Calculated properties

gas-phase reaction SiCl3(CH2CH2CH3) + Si(CH3)(OSiH3)3 → SiCl2(CH3)(CH2CH2CH3) + SiCl(OSiH3)3, second reactant: a molecular model of a methyl; surface modeled: a low-k organosilicate; r²SCAN-D4//ωB97X-D3(BJ) (remark: not checked against measurements); Δ‡H at 298 K (singlet PES, referenced to separated reactants): 265.7 kJ mol⁻¹